rhombohedral hafnium disulfide (R-3m)
functional: HSE06
theoretical minimum direct band gap: 2.728 eV

hexagonal xenon (P63/mmc)
functional: HSE06+D3
volume per atom: 72.0 Å^3/atom

orthorhombic Ta5Rh (Cmmm), +3% uniaxial strain along [100]
functional: r2SCAN+D3(BJ)-ATM
remark: doubtful: the average over energy may be far from the value at the Fermi level itself, and can even change the other way
electronic density of states near the Fermi level (within about 0.2 eV): 0.670 states/eV per atom

CoNiRu (P3m1)
functional: PBEsol
density ρ: 10.48 g/cm^3
average nearest-neighbour interatomic distance: 2.483 Å
cell length a: 2.558 Å
c: 6.115 Å
average distance from the Ru site to its 12 nearest neighbors: 2.550 Å

KBiSn2O6 (R3)
functional: HSE06
theoretical band gap Eg: 3.17 eV

KCrF2Cl2 (P4/mmm)
functional: PBEsol+DMFT
remark: not the ground state
largest local d moment surviving at long times in the paramagnet: 2.973 Bohr magnetons
highest instantaneous on-site magnetic moment of the d electrons: 3.081 Bohr magnetons

hexagonal Ba4Au4AsPBi2 (P-6m2)
functional: r2SCAN
E_f: -0.95 eV per atom

rhombohedral ordered In0.75Al0.25P (R-3m), -3% uniaxial strain along [0001]
functional: r2SCAN
cell length a: 3.848 Å
c: 36.27 Å
density ρ: 5.306 g/cm^3
average nearest-neighbour interatomic distance: 2.655 Å
min. P–1NN distance: 2.565 Å
maximum first-shell bond length around phosphorus: 2.766 Å

hexagonal YNiPb (P63/mmc)
functional: HSE06
electronic density of states near the Fermi level (within about 0.2 eV): 0.482 states/eV per atom
Hill shear modulus: 37.14 GPa
Young's modulus (Voigt–Reuss–Hill average): 97.42 GPa
elastic constant C11: 153.2 GPa
elastic constant C12: 105.9 GPa
elastic constant C13: 48.52 GPa

Co7PdNi2 (P3m1)
functional: SevenNet-l3i5 (machine-learned potential)
elastic constant C44: 59.57 GPa
polycrystalline Poisson's ratio ν (Hill average): 0.347
vL (polycrystal): 5.795 km s⁻¹
speed of sound (shear waves, polycrystal): 2.806 km s⁻¹
θD from the mean sound velocity: 416.3 K

orthorhombic IrCo6Ni5 (Cmmm), +3% uniaxial strain along [001]
functional: HISS
theoretical band gap Eg: 0.00 eV

rhombohedral Bi2S2Se (R-3m)
functional: PET-OMat-S+D3(BJ) (machine-learned potential)
remark: without LO-TO splitting
maximum zone-center phonon frequency (no LO-TO splitting): 258 cm^-1

LiSb3O4Br2 (Amm2), +2% biaxial strain in the (100) plane, other dimensions held
functional: r2SCAN
electron effective mass m*: 0.54 m_e

La4Sc4Ge4CN (Cmmm), +2.4% uniaxial strain along [100], other dimensions held
functional: PET-OMat-S (machine-learned potential)
energy relative to the unstrained structure: 7.017 meV atom⁻¹
tension-positive uniaxial stress: 3.982 GPa

InHF2 (P63/mmc)
functional: SevenNet-0 (machine-learned potential)
elastic constant C11: 23.66 GPa
elastic constant C12: 20.81 GPa
elastic constant C13: 23.15 GPa
elastic constant C33: 31.87 GPa
elastic constant C44: -1.86 GPa

monoclinic C2H4N2Se2 (P21/c)
functional: rVV10
volume per atom: 13.5 Å^3/atom

P (R-3m), +2.4% uniaxial strain along [0001], other dimensions held
functional: LDA
energy relative to the unstrained structure: 0.942 meV atom⁻¹
tension-positive uniaxial stress: 0.532 GPa

rhombohedral ordered Zr0.25Ti0.75Te2 (R-3m)
functional: rVV10
volume per atom: 29.7 Å^3/atom

tetragonal BaRhRuSn2 (P4/nmm)
functional: MS-B86bl
remark: doubtful
refractive index at a wavelength of 589 nm: 2.137

tetragonal AgAlTiSe4 (I-4)
functional: PBEsol
remark: doubtful
harmonic mean of the directional hole effective masses: 1.077 m_e

trigonal TiW2S2Se4 (P3m1)
functional: HSE06+D3(BJ)
electronic density of states near the Fermi level (within about 0.2 eV): 0.147 states/eV per atom

tetragonal KAlSe2 (I4/mcm)
functional: PBEsol
volume per atom: 25.4 Å^3/atom

trigonal Mo2IrO6 (P-3m1)
functional: PBEsol+DMFT
remark: not the ground state
largest local d moment surviving at long times in the paramagnet: 1.850 Bohr magnetons
highest instantaneous on-site magnetic moment of the d electrons: 2.184 Bohr magnetons

tetragonal CaLaCo4Ge4 (P4/mmm)
functional: r2SCAN
bulk elastic modulus: 110 GPa

monoclinic BaSr5O6 (C2/m)
functional: HSE06
theoretical minimum direct band gap: 4.447 eV

BaF2 (P63/mmc)
functional: HSE06
electron effective mass m*: 0.59 m_e

rhombohedral In6AlP7 (R3m)
functional: HSE06
theoretical band gap Eg: 1.63 eV

tetragonal Pb2B2SiO7 (P-421m)
functional: HSE06+BSE
EB of the lowest-lying direct exciton: 0.600 eV
index of refraction n at a wavelength of 589 nm accounting for electron-hole attraction: 2.250

orthorhombic TiNb5Co4Ni2 (Imm2)
functional: PBEsol
electronic density of states near the Fermi level (within about 0.4 eV): 0.994 states/eV per atom

monoclinic Tl2CaMn2Te4 (C2/m)
functional: r2SCAN
electron effective mass m*: 0.74 m_e

tetragonal V2CoIrSi2 (P-4m2), -2% uniaxial strain along [110]
functional: PET-MAD-S 1.6 (machine-learned potential)
energy relative to the unstrained structure: 4.015 meV atom⁻¹
tension-positive uniaxial stress: -4.640 GPa

Cu3Au-type Pd3Sn
functional: rSCAN
theoretical band gap Eg: 0.00 eV